DFT results

According to SOGGA, Bi3Sb2Se (C2/m) has a DOS near EF (about ±0.4 eV) of 0.451 states/eV per atom.
According to HSE12, Ru2PdNiSi4 (Pm) has a DOS near EF (about ±0.4 eV) of 0.149 states/eV per atom.
At the DFT-r2SCAN level, a neutral Ni-on-Mn antisite in MnNiCu2 (I-4m2) (32-atom cell) shows a DOS near EF (about ±0.4 eV) of 0.418 states/eV per atom, a spin polarization near EF of -17.61 %, a cell spin magnetic moment of 31.47 μ_B and a largest on-site spin moment of 3.845 μ_B.
According to r2SCAN+rVV10, Sr2Au3AgGa4 (P-4m2) has a DOS near EF (about ±0.4 eV) of 0.430 states/eV per atom.
At the r2SCAN+D3(BJ) level, a Sb dopant on a Se site (site 2 of 4) in HfSeTe (Pm) (1-in-8 replacement) shows a DOS near EF (about ±0.4 eV) of 0.197 states/eV per atom.
According to DFT-HSE06, Nb2Co3Al (P63/mmc) has a DOS near EF (about ±0.4 eV) of 0.760 states/eV per atom.
At the DFT-HSE06 level, a neutral vacancy on the Ti sublattice in TiSn2 (Fddd) (cell size N_atoms = 36) shows a DOS near EF (about ±0.4 eV) of 0.485 states/eV per atom.
At the optB88-vdW level, a Ga dopant on a Sn site (4-fold site) in La2Cu4AlSn3 (C222) (1-in-9 replacement) shows a DOS near EF (about ±0.4 eV) of 0.423 states/eV per atom.